Computed values

## CsTaW2N6 (cesium tantalum tungsten nitride) in I41/a, No. 88
r²SCAN results
formation enthalpy: -0.7 eV atom⁻¹

## YIrO5 (yttrium iridium oxide) in C2/c, No. 15
r²SCAN results
formation enthalpy: -1.7 eV atom⁻¹